Computed values

Y2Cu3InGa4 [P-4m2], neutral Cu self-interstitial, 30-atom supercell by r2SCAN+SOC => DOS within ~0.4 eV of E_F 0.310 states/eV per atom